Simulation summary

* Hf3Co3Ga in Cmcm, Si substituting for Ga, 1 in 6: r2SCAN lattice constant a 3.920 Å, lattice constant b 9.115 Å, lattice constant c 12.07 Å, mean distance from the doped site to its 4 nearest neighbours 2.336 Å, change in volume per atom -0.373 %
* Cd5ZnS5Te in P3m1, no. 156, Ag on the Cd site (site 3 of 5), 1 in 20: r2SCAN lattice constant a 4.150 Å, lattice constant c 20.73 Å, mean distance from the doped site to its 4 nearest neighbours 2.529 Å, change in volume per atom -0.417 %
* TiAl3 in I4/mmm, no. 139: r2SCAN lattice constant a 3.854 Å, lattice constant c 33.59 Å
* YRh3Sn2 in P6mm, Bi substituting for Sn, 1 in 12: r2SCAN lattice constant a 5.688 Å, lattice constant c 4.234 Å, mean distance from the doped site to its 6 nearest neighbours 2.708 Å, change in volume per atom 0.643 %
* monoclinic Ba2BiTaO6, Cs on the Ba site, 1 in 6: PBEsol lattice constant a 10.44 Å, lattice constant b 6.009 Å, lattice constant c 6.041 Å, mean distance from the doped site to its 5 nearest neighbours 3.057 Å, change in volume per atom -0.143 %
* Bi3TeSe3 in P21/m, Pb substituting for Bi (next to 4 Se and 2 Te), 1 in 12: r2SCAN lattice constant a 9.239 Å, lattice constant b 4.158 Å, lattice constant c 12.01 Å, mean distance from the doped site to its 6 nearest neighbours 3.150 Å, change in volume per atom -0.068 %
* Ti4Ni4Ge3Si5 in Pm, no. 6, Mn on the Ni site (site 1 of 4), 1 in 8: r2SCAN lattice constant a 5.817 Å, lattice constant b 3.005 Å, lattice constant c 13.10 Å, mean distance from the doped site to its 6 nearest neighbours 2.434 Å, change in volume per atom -0.096 %
* YSc2In3N6 in Pmm2, no. 25, Zn on the In site (site 1 of 3), 1 in 6: r2SCAN lattice constant a 3.277 Å, lattice constant b 4.658 Å, lattice constant c 9.733 Å, mean distance from the doped site to its 6 nearest neighbours 2.291 Å, change in volume per atom -1.560 %
* 1T-TiS2, Li on the Ti site, 1 in 9: r2SCAN+rVV10 lattice constant a 3.424 Å, lattice constant c 5.575 Å, mean distance from the doped site to its 6 nearest neighbours 2.508 Å, change in volume per atom -2.148 %
* ZnO in P3m1, no. 156, Al on the Zn site (site 6 of 6), 1 in 18: r2SCAN lattice constant a 3.228 Å, lattice constant c 15.70 Å, mean distance from the doped site to its 4 nearest neighbours 1.795 Å, change in volume per atom -0.023 %
* La2CuZnSi2 in P-6m2, no. 187: r2SCAN lattice constant a 4.194 Å, lattice constant c 8.697 Å, density 5.802 g/cm³, mean distance to the nearest neighbour 2.681 Å, shortest distance between two atoms 2.421 Å
* Ca5Ir3O12 in P-62m, no. 189, Zr on the Ca site (7-fold site), 1 in 10: r2SCAN lattice constant a 9.301 Å, lattice constant c 3.214 Å, mean distance from the doped site to its 7 nearest neighbours 2.192 Å, change in volume per atom -1.167 %